DFT results

Formula; Symmetry; Case; Theory; Remark; Result
Y4IrTe; Pnma; -; DFT-r2SCAN; the magnetic order is undecided; "largest atomic moment 0.05 μB; magnetisation 0.03 T; size of the spin polarisation at Fermi level 0.00 %"
BaSnI4(10-1) surface; P2/c; -; DFT-r2SCAN; -; surface energy 0.16 J/m²
In8Se; I4/mmm; -; DFT-r2SCAN; -; net moment 0.00 μB per atom
Hf8N5; P-4m2; -; DFT-r2SCAN; -; "shear modulus 92 GPa; Young's modulus 242 GPa"
HgZn2Te3; Cc; -; DD-RSH-CAM with spin-orbit coupling; -; calculated excess of the least direct gap over the band gap by DD-RSH-CAM 0.00 eV
ordered ZnSn0.5Si0.5As2; I-4; -; Boltzmann equation in r²SCAN; -; "share of the lattice thermal conductivity that is tunnelling between modes at 300 K by the Boltzmann equation in r2SCAN 0.60 %; ratio of the best direction's lattice thermal conductivity to the worst's at 300 K by the Boltzmann equation in r2SCAN 1.03; lattice thermal conductivity in its worst direction at 300 K by the Boltzmann equation in r2SCAN 14.60 W/(m K); mean width of the phonons, as a share of their frequency, at 300 K by the Boltzmann equation in r2SCAN 0.63 %; mean lattice thermal conductivity in r2SCAN at 300 K 14.9 W/(m K)"
HfTaN; P-3m1; spin-orbit: if heavy; the Boltzmann equation for a metal (r²SCAN, scaled by Ziman's formula, with PBEsol's spin-orbit correction); -; phonon-limited resistivity at 77 K by Ziman's formula in r2SCAN, with any correction for spin-orbit coupling 7.39 μΩ cm
ordered YTe0.2Se0.8; C2/m; -; r²SCAN+rVV10, from the Fermi surface; -; mean plasma frequency 4.37 eV
RhZn4(231) surface; I4/m; -; DFT-r2SCAN; -; work function 4.46 eV
Zn2SiO4-III; Pnma; -; DFT-r2SCAN; -; lattice thermal conductivity in its best direction at 300 K by the Boltzmann equation in r2SCAN 12.80 W/(m K)
Na2Se2O7; P-1; -; DFT-r2SCAN; -; "electrons' distance to the next band at their edge 1.15 eV; holes' least distance to the next band, among the states near their edge 0.04 eV; hole mass in the lightest direction 5.72 mₑ; hole mass in the heaviest direction 23.04 mₑ; distance from the holes' edge to the other spin's 0.00 eV; holes' distance to the next band at their edge 0.19 eV"
CdZnAlSbTe2; Cm; -; DFT-r2SCAN; -; volume 30.9 Å³ per atom